DFT results

With LAK on r²SCAN geometries, we obtain for an O atom (bonded to 2 In and 2 Zn; 3.81 Å from the defect) at interstitial H (charge +1; as a hydroxyl; nearest metals Zn at 2.4 Å, In at 2.5 Å, In at 2.6 Å, In at 2.7 Å and Zn at 2.8 Å) in non-crystalline In-Zn oxide of metal composition In:Zn = 2:1 (remark: such values missed their lab check; a learned potential made the glass) a ¹⁷O C_Q of 2.16 MHz.

With HSE06 on r²SCAN geometries, we obtain for an O atom (bonded to 1 In and 3 Zn; 2.96 Å from the defect) at an O vacancy holding one H (charge +1; as H on metal; the missing O was bonded to 4 Zn; nearest metals Zn at 1.9 Å, Zn at 2.0 Å, Zn at 2.0 Å, Zn at 2.6 Å and In at 3.0 Å) in non-crystalline In-Zn oxide of metal composition In:Zn = 1:5 (remark: such values missed their lab check; a learned potential made the glass) a ¹⁷O C_Q of 2.53 MHz.

Calculations on an O atom (bonded to 1 In and 2 Zn; to 1 In and 3 Zn without the defect; 2.41 Å from the defect) at an O vacancy (charge +2; the missing O was bonded to 2 In and 1 Zn; nearest metals In at 2.1 Å, Zn at 2.2 Å, In at 2.3 Å, Zn at 2.6 Å and Zn at 3.2 Å) in amorphous In-Zn oxide (In:Zn = 1:2) with LAK on r²SCAN geometries (remark: such values missed their lab check; a learned potential made the glass) yield a ¹⁷O C_Q of 2.56 MHz.

Calculations on an O atom (bonded to 2 Ga and 1 Zn; to 3 Ga without the defect; 2.52 Å from the defect) at interstitial H (charge -1; as a hydroxyl; nearest metals Ga at 2.4 Å, Ga at 2.4 Å, Ga at 2.5 Å, In at 2.6 Å and Ga at 2.8 Å) in amorphous In-Ga-Zn-O (In:Ga:Zn = 1:4:1) with r2SCAN (remark: such values missed their lab check; a learned potential made the glass; metals trap two of the electrons, and in HSE06 such forms are almost never as stable as charge +1; includes a lasting rearrangement of the glass) yield a ¹⁷O C_Q of 4.16 MHz and an electric field gradient asymmetry parameter of 0.89.

With LAK on r²SCAN geometries, we obtain for an O atom (bonded to 2 In and 2 Ga; to 1 In and 2 Ga without the defect; 3.22 Å from the defect) at an O vacancy holding one H (charge -1; as H on metal; the missing O was bonded to 1 In and 2 Ga; nearest metals Ga at 1.8 Å, In at 2.1 Å, Ga at 2.1 Å, Ga at 3.4 Å and Ga at 3.6 Å) in non-crystalline In-Ga oxide of metal composition In:Ga = 1:5 (remark: such values missed their lab check; a learned potential made the glass; metals trap two of the electrons, and in HSE06 such forms are almost never as stable as charge +1) a ¹⁷O C_Q of -3.60 MHz.

With r2SCAN, we obtain for an O atom (bonded to 2 In, 1 Ga and 1 Zn; 3.06 Å from the defect) at an O vacancy with one H 2.2 Å away (charge -1; as H on metal; the missing O was bonded to 3 In and 1 Ga; the metals nearest to the vacant site are Ga at 1.6 Å, In at 2.2 Å, In at 2.5 Å, In at 2.5 Å and Ga at 3.4 Å) in amorphous In-Ga-Zn oxide (In:Ga:Zn = 2:1:2) (remark: such values missed their lab check; a learned potential made the glass; it may ionize in a larger cell; metals trap two of the electrons, and in HSE06 such forms are almost never as stable as charge +1) a ¹⁷O C_Q of 2.81 MHz and an electric field gradient asymmetry parameter of 0.17.

With r²SCAN with semicore states, we obtain for an O atom (bonded to 2 Ga and 1 Zn at 1.83 to 1.94 Å) in non-crystalline Ga-Zn oxide of metal composition Ga:Zn = 5:1 (pristine structure from quench run 4) (remark: such values missed their lab check; a learned potential made the glass) a ¹⁷O C_Q of 4.81 MHz.

With LAK on r²SCAN geometries, we obtain for an O atom (bonded to 4 In; 2.72 Å from the defect) at an O vacancy holding one H (charge -1; as H on metal; the missing O was bonded to 4 In; nearest metals In at 2.0 Å, In at 2.3 Å, In at 2.3 Å, In at 2.3 Å and In at 3.6 Å) in amorphous In-Ga oxide (In:Ga = 3:1) (remark: such values missed their lab check; a learned potential made the glass; it may ionize in a larger cell; metals trap two of the electrons, and in HSE06 such forms are almost never as stable as charge +1; the sign means little, as η is near 1) a ¹⁷O C_Q of -2.16 MHz.

With HSE06 on r²SCAN geometries, we obtain for an O atom (bonded to 1 Ga and 3 Zn; to 3 Zn without the defect; 3.10 Å from the defect) at an O vacancy holding two H (charge +2; as one H on metal and a hydroxyl; the missing O was bonded to 2 Ga and 1 Zn; nearest metals Zn at 1.7 Å, Ga at 1.8 Å, Ga at 3.0 Å, Ga at 3.1 Å and Ga at 3.6 Å) in non-crystalline Ga-Zn oxide of metal composition Ga:Zn = 1:1 (remark: such values missed their lab check; a learned potential made the glass; includes a lasting rearrangement of the glass) a ¹⁷O C_Q of -2.60 MHz.

Calculations on an O atom (bonded to 1 Ga and 2 Zn; 1.79 Å from the defect) at an O vacancy holding two H (charge +2; as one H on metal and a hydroxyl; the missing O was bonded to 2 Ga and 2 Zn; nearest metals Ga at 1.9 Å, Zn at 1.9 Å, Ga at 2.4 Å, Zn at 2.5 Å and Zn at 3.3 Å) in amorphous Ga-Zn oxide (Ga:Zn = 2:1) with LAK on r²SCAN geometries (remark: such values missed their lab check; a learned potential made the glass) yield a ¹⁷O C_Q of 3.70 MHz.

With HSE06 on r²SCAN geometries, we obtain for an O atom (bonded to 2 In and 1 Ga; 3.00 Å from the defect) at an O vacancy (charge +2; the missing O was bonded to 1 In and 2 Ga; nearest metals Ga at 2.4 Å, In at 2.5 Å, Ga at 2.5 Å, Zn at 2.9 Å and Zn at 3.3 Å) in amorphous In-Ga-Zn-O (In:Ga:Zn = 1:3:2) (remark: such values missed their lab check; a learned potential made the glass) a ¹⁷O C_Q of 6.24 MHz.

Calculations on an O atom (bonded to 1 In and 3 Zn at 1.86 to 2.20 Å) in non-crystalline In-Zn oxide of metal composition In:Zn = 1:3 (pristine structure from quench run 7) with r²SCAN with semicore states (remark: such values missed their lab check; a learned potential made the glass) yield a ¹⁷O C_Q of 3.79 MHz.

With HSE06 on r²SCAN geometries, we obtain for an O atom (bonded to 2 In, 1 Ga and 1 Zn; 3.57 Å from the defect) at an O vacancy with one H 3.2 Å away (charge -1; as H on metal; the missing O was bonded to 3 In and 1 Ga; the metals nearest to the vacant site are Zn at 1.4 Å, In at 1.8 Å, In at 2.3 Å, Ga at 3.0 Å and Ga at 3.5 Å) in underdense amorphous InGaZnO4 of density 5.53 g/cm³ (remark: such values missed their lab check; a learned potential made the glass; metals trap two of the electrons, and in HSE06 such forms are almost never as stable as charge +1; includes a lasting rearrangement of the glass) a ¹⁷O C_Q of -1.82 MHz.

With LAK on r²SCAN geometries, we obtain for an O atom (bonded to 1 In, 1 Ga and 1 Zn at 1.85 to 2.17 Å) in amorphous In-Ga-Zn-O (In:Ga:Zn = 4:1:1) (pristine structure from quench run 5) (remark: such values missed their lab check; a learned potential made the glass; the sign means little, as η is near 1) a ¹⁷O C_Q of 3.73 MHz.

With LAK on r²SCAN geometries, we obtain for an O atom (bonded to 3 In at 2.08 to 2.20 Å) in amorphous In-Ga oxide (In:Ga = 2:1) (defect-free, quenched sample 6) (remark: such values missed their lab check; a learned potential made the glass) a ¹⁷O C_Q of 3.90 MHz.

With LAK on r²SCAN geometries, we obtain for an O atom (bonded to 1 In and 2 Ga; 3.02 Å from the defect) at an O vacancy (charge 0; the missing O was bonded to 1 In and 3 Ga; nearest metals Ga at 1.6 Å, Ga at 1.7 Å, Ga at 2.3 Å, In at 2.7 Å and Ga at 3.2 Å) in amorphous In-Ga oxide (In:Ga = 1:2) (remark: such values missed their lab check; a learned potential made the glass) a ¹⁷O C_Q of 4.24 MHz.